At the r²SCAN-D4/SMD//B3LYP-D4 level, the aqueous cleavage of the Si-O bond of SiH-O at a corner of the cage Si4O6, whose other corners bear H (a cluster model of hydrogen silsesquioxane) by HF with H3O⁺ (explicit solvation by 3 extra waters, 1 molar etchant in preassociated form, associative channel) (remark: this method missed its lab check; the change with temperature is unreliable) shows a log10 of the pseudo-first-order Eyring rate constant per bond in s⁻¹ at 80 °C and 1 mol/L preassociated etchant of 5.1.
At the HSE06 on r²SCAN geometries level, an O atom (bonded to 1 In and 2 Zn; 3.27 Å from the defect) at an O vacancy holding one H (charge +1; as H on metal; the missing O was bonded to 2 In and 1 Ga; nearest metals Ga at 1.9 Å, In at 2.4 Å, In at 2.9 Å, Zn at 3.3 Å and Zn at 4.0 Å) in InGaZnO<sub>4</sub> (amorphous, low density, 4.75 g/cm³) (remark: such values missed their lab check; a learned potential made the glass) shows a ¹⁷O NMR quadrupolar coupling parameter C_Q of 5.98 MHz.
At the TASK on r²SCAN geometries level, GaAs (F-43m) with O replacing 3.7% of the As atoms (8.1×10²⁰ cm⁻³) (periodic dopants in charge state q = 0, undoped lattice parameters from r2SCAN, w/o SOC) (remark: not checked against measurements) shows a shift of the valence band maximum on doping, referenced to the host atomic cores of -0.072 eV, a remaining spectral weight at the top of the valence band of 92 % and an oxygen character of the valence band edge of 0.9 %.
At the DD-PBE0 on r²SCAN geometries level, an interstitial Y impurity in hydrogenated silicon carbonitride dielectric (amorphous SiCN:H, [H] = 39 at.%) (average of the lowest-energy sites of the cells) (remark: not checked against measurements; the glass is a bond-switching model) shows a (+3/+1) level relative to the valence band maximum of 1.36 eV and a (+1/0) level relative to the valence band maximum of 4.10 eV.
At the r²SCAN ΔSCF on r²SCAN+rVV10 geometries level, a surface Si atom (bonded to H, 3 Co and 3 Si; level with the adsorbate-free surface's top heavy atom) beside reacted GeH4 (split into GeH2 (on Co and Si) and 2 × H (on Si)) on clean Si-Co-Si trilayer-terminated CoSi<sub>2</sub>(111) (areal coverage of 0.91 per square nanometer) (remark: its lab check passed, but had no case like this; other products may be lower) shows a Si 2p3/2 binding energy (referenced to the Fermi level, calibrated to one measured line) of 98.97 eV, a Si 2p3/2 binding energy shift relative to the substrate peak of -0.42 eV, a Si 2p3/2 XPS shift due to initial-state effects, measured from the substrate's own peak of -0.46 eV and a final-state contribution to the Si 2p3/2 core-level shift relative to the substrate peak of 0.04 eV.
At the PBEsol ΔSCF on r²SCAN+rVV10 geometries level, a surface O atom (bonded to 4 La; 2.4 Å below the surface's top heavy atom; one of 5 alike) of hydroxylated h-La<sub>2</sub>O<sub>3</sub>(0001) with 10.0 OH nm⁻² (remark: its lab check passed, but had no case like this; one of several forms of this termination; the surface is metastable, as it has a lower form; a little less sure, as it converged slowly) shows an O 1s CEBE (vs. vacuum, calibrated to one measured line) of 532.42 eV.
According to ωB97M-V//ωB97X-D3(BJ), the gas-phase dissociative ionization e⁻ + Ga(OEt)2 → Ga(OEt)⁺ + OEt + 2 e⁻ (remark: not checked against measurements; unsure, as CCSD(T) disagrees; a structure keeps a stray imaginary mode) has a thermodynamic energy threshold E<sub>thr</sub> at 0 K of 10.18 eV.
According to r²SCAN+rVV10, a single S atom adsorbed on clean TiN(100) (remark: the program warned about an electronic state) has a nearest Ti neighbor distance in the transition-state geometry of the most favorable hop of 2.34 angstrom, a height above the topmost atom of the clean surface at the saddle point of the lowest-barrier hop of 2.10 angstrom, a Bader charge at the saddle point of the lowest-barrier hop of -0.98 e and an adatom spin moment magnitude (Hirshfeld) at the lowest-barrier hopping saddle point of 0.00 μB.